DFT results

GeTeSe (#33)
functional: r²SCAN+rVV10
shear modulus of elasticity: 14 GPa
elastic modulus (E): 33 GPa

Zr7N9 (#12)
functional: r2SCAN
cell volume per atom: 12.3 Å³ per atom

Ba3SrGe2 (P-62m)
functional: r2SCAN
bulk modulus B: 26 GPa

Ra2PbO4 (I4/mmm)
functional: HSE06
calculated E_gap: 2.30 eV

Sn3Ta2Zr3 (#193)
functional: r2SCAN
cell volume per atom: 21.2 Å³ per atom

Tb2OSeF2 (P63/m)
functional: r2SCAN
bulk modulus B: 100 GPa

Hf5N4 (#87)
functional: r2SCAN
formation energy from the elements: -1.70 eV per atom

Sn2PbTe4 (#166)
functional: r²SCAN+rVV10
interlayer slip barrier per unit area: 2.49 meV/Å^2
interlayer slip barrier (harder-to-shear interface if there are two): 2.49 meV/Å^2

GaCsSb4Si2S12 (#112)
functional: r2SCAN
formation energy from the elements: -0.64 eV per atom

ordered SrSmGa0.75Al0.25O4 (001) surface (#2), against: CdTe
functional: G₀W₀@r²SCAN, with the vacuum from r²SCAN
remark: 4f levels left out
ionization energy (G0W0): 5.82 eV
electron affinity from one-shot GW: -0.45 eV

Co5Na2O10 (#2)
functional: r²SCAN+U+rVV10
site magnetic moment (max.): 1.03 μ_B
net magnetization: 0.00 T
energy of the lowest non-ferromagnetic order relative to the ferromagnetic state: -19 meV per magnetic atom

Th3SbN3 (#136)
functional: r2SCAN
mass density: 9.37 g/cm3
energy relative to competing phases: 25 meV atom⁻¹
cohesive energy (E_coh): 6.75 eV per atom